Simulation summary

Crystal, Space group, System, Method, Result
hexagonal CuBi, "P63/mmc, No. 194", "neutral copper antisite on the bismuth site (Cu_{Bi}), simulation box of 32 atoms", PBE+D4, electronic density of states near the Fermi level (within about 0.4 eV) 0.400 states/eV per atom
SrCuNiAs2, I-4m2, "(100) surface, 4.1 Å film", DFT (PBEsol), average distance from each atom to its closest neighbor 2.456 Å; slab thickness between the outermost nuclei 3.054 Å; shortest interatomic distance 2.320 Å
(100) orthorhombic Sn2Na surface, "Fmmm, No. 69", film thickness 4.7 Å, DFT (PBE), workfunction 3.63 eV
(11-20) trigonal ordered Mg0.5Cd0.5S surface, "P3m1, No. 156", film thickness 8.2 Å, WC, electron affinity χ 3.89 eV